DFT results

Within r2SCAN molecular dynamics, one impact of a neutral 50 eV Ar atom on self-standing graphene sheet (projectile launched 75° from the normal, aimed to miss one top-layer carbon atom by 1.77 Å and another by 1.39 Å, 0 K substrate, depths taken from the highest host atom, negative above it) (remark: one trajectory, not a mean) is found to have a kinetic energy of the projectile at t = 25.9 fs of 49.38 eV, a kinetic energy of the projectile at t = 30.1 fs of 49.03 eV, a kinetic energy of the projectile at t = 50.7 fs of 45.33 eV, a kinetic energy of the projectile at t = 69.2 fs of 44.75 eV, a kinetic energy of the projectile at t = 91.2 fs of 45.57 eV and a kinetic energy of the projectile at t = 113.1 fs of 45.65 eV.
Within r2SCAN molecular dynamics, one impact of a neutral 50 eV Ar atom on uncovered (-111) face of HfO2 in the monoclinic phase (30° from the surface normal, b = 0.55 Å from Hf (1.2 Å below top) and b = 1.68 Å from O (0.6 Å below top), T_slab = 0 K, depth below the uppermost host atom, negative above) (remark: one trajectory, not a mean) is found to have a kinetic energy of the projectile at t = 24.9 fs of 8.16 eV, a kinetic energy of the projectile at t = 31.4 fs of 22.26 eV, a kinetic energy of the projectile at t = 37.6 fs of 23.29 eV, a kinetic energy of the projectile at t = 43.7 fs of 23.67 eV, a kinetic energy of the projectile at t = 55.8 fs of 23.87 eV and a kinetic energy of the projectile at t = 61.8 fs of 23.89 eV.
Within r2SCAN molecular dynamics, one impact of a neutral 25 eV Xe atom on reconstructed F-terminated a-SiO2 surface (normal incidence, impact parameters 0.56 Å to F (1.4 Å deep) and 0.92 Å to Si (2.3 Å deep), slab at 0 K, depth measured from the topmost host atom, positive inward) (remark: the total energy wasn't well conserved; one trajectory, not a mean; a learned potential made the glass) is found to have a kinetic energy of the projectile at t = 1.3 fs of 25.03 eV, a kinetic energy of the projectile at t = 11.6 fs of 24.89 eV, a kinetic energy of the projectile at t = 22.4 fs of 23.65 eV, a kinetic energy of the projectile at t = 33.9 fs of 18.23 eV, a kinetic energy of the projectile at t = 47.1 fs of 12.39 eV and a kinetic energy of the projectile at t = 63.3 fs of 8.00 eV.
One impact of a neutral 15 eV Ar atom on initially bare Cu(111) after adding 9.1 Cl per nm² (impinging along the normal, 0.1 Å off the middle of the widest gap between top atoms, lateral distances 0.09 Å to Cu sitting 0.5 Å below the top and 1.39 Å to Cu sitting 2.5 Å below the top, 0 K slab, depths referenced to the host's top atom (positive below, negative above)) was studied in r2SCAN molecular dynamics (remark: one trajectory, not a mean), where its kinetic energy of the projectile at t = 79.6 fs equals 2.43 eV, its kinetic energy of the projectile at t = 98.3 fs equals 2.58 eV, its kinetic energy of the projectile at t = 116.6 fs equals 2.64 eV and its kinetic energy of the projectile at t = 134.8 fs equals 2.64 eV.